DFT results

We ran PET-MAD-S 1.6 (machine-learned potential) on cubic Nb4SbSe8 in F-43m (remark: without LO-TO splitting) and found that its maximum zone-center phonon frequency (no LO-TO splitting) is 249 1/cm. When BaFeP in P4/nmm is calculated with DFT (r2SCAN), the D(E) averaged from about 0.2 eV below to about 0.2 eV above E_F is 0.711 states/eV per atom. We ran hybrid DFT (HSE06) on a nanosheet of strontium dithionate (SrS2O6) and found that its E_vac − E_CBM is 1.82 eV. We ran DFT (PBEsol) on Hg substituting for Zn (site 3 of 3) in Zn3Mo2O9 in P21/m (1 in 6) and found that its lattice parameter a is 7.828 Å, its b-axis lattice constant is 7.250 Å, its length of lattice vector c is 8.336 Å, its average distance from the impurity site to the 5 nearest atoms is 2.243 Å and its lattice volume change on a per-atom basis is 3.140 %. When Ge_Si (5-fold site) in tetragonal yttrium iridium silicide YIrSi3 in I4mm (sublattice concentration 1/15) is calculated with r²SCAN+D3(BJ)+SOC (remark: doubtful: it includes the strain energy of another functional's geometry), the substitution energy is 0.33 eV. When the (010) surface of HgZnSSe in Pm (10.1 Å film) is calculated with DFT (r2SCAN), the computed energy gap is 1.52 eV. We ran r²SCAN+D3(BJ) on a nanosheet of monoclinic Hf2TiSe2Te4 in C2/m (2 layers thick) and found that its energy of cleavage is 0.35 J/m2. When rhombohedral Sr2YSbO6 in R-3 is calculated with r²SCAN+D3(BJ)-ATM, the average electron effective mass is 0.43 m_0. When triclinic Ir8Te5S7 in P1 is calculated with PET-OMAD-S+D3(BJ) (machine-learned potential), the formation energy is -0.20 eV atom⁻¹. When CaMg2V2O8 in R3m is calculated with DFT-LDA (remark: doubtful: it includes the strain energy of another functional's geometry), the enthalpy of mixing ΔH_mix from the R-3m end members Ca3V2O8 and Mg3V2O8 is 55.18 meV atom⁻¹. When a neutral N interstitial in Pt2Pd5Al in Pbam (32-atom cell) is calculated with r²SCAN+SOC, the D(E) averaged from about 0.4 eV below to about 0.4 eV above E_F is 0.833 states/eV per atom. When a (110)-oriented monoclinic Ag4SbSe4 surface in C2/m (14.7 Å thin film) is calculated with rMS-RPBEl, the vacuum work function is 5.10 eV. We ran PET-MAD-S 1.6 (machine-learned potential) on a neutral Ir vacancy (site 2 of 3) in La2Ir4CuGa3 in P-4m2 (30-atom cell, from the pure elements) and found that its formation energy is 1.12 eV. We ran PBEsol+DMFT on triclinic ferric phosphate (FePO4) in P-1 and found that its long-time d-shell moment in the paramagnet (maximum over sites) is 4.725 μB and its maximum instantaneous local moment of a d shell is 4.750 μB. We ran r²SCAN+rVV10 on Ge_S in 2H-niobium disulfide in P63/mmc (dopant: Ge, 6.25%) and found that its lattice parameter a is 3.331 Å, its length of lattice vector c is 11.91 Å, its average distance from the impurity site to the 3 nearest atoms is 2.418 Å and its lattice volume change on a per-atom basis is -1.484 %. When a neutral Fe vacancy in NaFeGe2O6 in C2/c (40-atom cell, from the pure elements) is calculated with r²SCAN+rVV10 (remark: not the ground state; doubtful: it includes the strain energy of another functional's geometry), the formation energy is 7.29 eV.